Simulation summary

AM05 gives Mn4Ni4BiSb3 in P-43m a net magnetization of 1.33 μB/atom.

LDA+U gives CuCs3F6 in P-1, No. 2 (at 2 GPa) a net magnetization of 0.20 μB/atom.

PBEsol+U predicts that NdCsS2 in P63/mmc, No. 194 (-3% biaxial strain in the (0001) plane) has a net magnetization of 0.75 μB/atom.

LDA gives C15 Pt2Nd a net magnetization of 1.11 μB/atom. Measurements on it find a saturation moment per atom of 0.703 μB.

GGA-PBEsol gives FePdOTe in P4/nmm, No. 129 (-1.5% uniaxial strain along [110]) a net magnetization of 0.77 μB/atom.

r²SCAN gives orthorhombic CuSrO2 a net magnetization of 0.25 μB/atom.

BEEF-vdW predicts that Fe2Pb2OS2F2 in I4/mmm, No. 139 has a net magnetization of 0.89 μB/atom.

GGA-PBEsol gives Fe6SnGe in P4/mmm (on the lattice of Fe6GaGe) a net magnetization of 1.55 μB/atom.

r²SCAN predicts that VHf3C2N2 in P4mm, No. 99 has a net magnetization of 0.25 μB/atom.

LDA gives MgMnC2O6 in R-3 (-1% biaxial strain in the (10-10) plane) a net magnetization of 0.50 μB/atom.

GGA-PBEsol gives InMnGaF6 in P312 (+3% biaxial strain in the (0001) plane, other dimensions held) a net magnetization of 0.56 μB/atom.

HSE gives MnGa2O4 in I-4 a net magnetization of 0.71 μB/atom.

r²SCAN predicts that β-chromium(II) diphosphate (remark: not the ground state) has a net magnetization of 0.73 μB/atom.

LDA predicts that NiCdC2O6 in R-3, No. 148 (+2% biaxial strain in the (0001) plane, other dimensions held) has a net magnetization of 0.20 μB/atom.

rVV10 gives V2ZrS4Se2 in P-3m1, No. 164 (-0.75% biaxial strain in the (0001) plane) a net magnetization of 0.23 μB/atom.

PBEsol+SOC predicts that EuCo2Ge2 in I4/mmm has a net magnetization of 1.36 μB/atom.

LDA gives FeNi2HgN in P4/mmm (on the lattice of FeNi2ZnN) a net magnetization of 0.36 μB/atom.

SCAN gives Nb2FeMn in Fm-3m a net magnetization of 0.31 μB/atom.

HSE gives Cr4MnCoSe8 in F-43m, No. 216 (remark: not the ground state) a net magnetization of 1.43 μB/atom.

r²SCAN gives VHf3P4 in P3m1, No. 156 a net magnetization of 0.21 μB/atom.

GGA-PBEsol gives Fe3Cu in I4/mmm a net magnetization of 1.78 μB/atom.

EV93 predicts that BiCr2AgF8 in I422, No. 97 has a net magnetization of 0.67 μB/atom.

r²SCAN gives GaFe3Si2 in P6/mmm, No. 191 (-1.6% biaxial strain in the (0001) plane) a net magnetization of 0.00 μB/atom.

HSE gives SnMnAg2Se4 in I-42m, No. 121 (on the lattice of Ag2CdSnSe4) a net magnetization of 0.62 μB/atom.